RPBE gives Ru diffusion along the Rh(111)/O-terminated α-quartz SiO2(0001) coincidence interface (lattices matched 13:4 by surface cells, in-plane rotation 13.9°, SiO2 lattice strained to fit by -1.5% and -1.5%) (remark: the same calculation in r2SCAN missed its lab check; an idealized interface; not relaxed in its magnetic state) an activation energy in the easiest direction minus the bulk's of -1.08 eV and an activation energy in the easiest direction minus the bulk's, plus the segregation energy of -1.72 eV.
r²SCAN predicts that Cl diffusion along the coincidence interface of Cu(111) with β-Si3N4(0001) (lattices matched 9:1 by surface cells, in-plane rotation 0°, Si3N4 lattice strained to fit by -0.3% and -0.3%) (remark: this method missed its lab check; an idealized interface; may depend on the cell's width) has an activation energy in the easiest direction minus the bulk's of 0.17 eV and an activation energy in the easiest direction minus the bulk's, plus the segregation energy of -1.60 eV.
r²SCAN gives Cl diffusion along the Σ9 (221)[1-10] STGB in fcc Cu (remark: this method missed its lab check; may depend on the cell's width) an activation energy in the easiest direction minus the bulk's of -0.80 eV and an activation energy in the easiest direction minus the bulk's, plus the segregation energy of -1.58 eV.
RPBE predicts that Ge migration along the Ti-terminated Cu(111)/TiN(111) coincidence interface (lattices matched 4:3 by surface cells, in-plane rotation 30°, TiN lattice strained to fit by -2.4% and -2.4%) (remark: the same calculation in r2SCAN missed its lab check; an idealized interface; may depend on the cell's width) has an activation energy in the easiest direction minus the bulk's of -0.45 eV and an activation energy in the easiest direction minus the bulk's, plus the segregation energy of -0.96 eV.